Computed values

Task: estimate the ωB97X-D3(BJ) result for the transition state of the gas-phase ligand exchange Ni(dmap)2 + SiH(CH3)3 → NiH(dmap) + Si(CH3)3(OCH(CH2N(CH3)2)(CH3)) (singlet path; dmap: 1-dimethylamino-2-propoxide).
Answer: Ni-O distance (breaking bond) 1.87 Å, Ni-O Mayer bond order (breaking bond) 0.63, Si-H distance (breaking bond) 1.69 Å, Si-H Mayer bond order (breaking bond) 0.43, Ni-H distance (forming bond) 1.51 Å and Ni-H Mayer bond order (forming bond) 0.51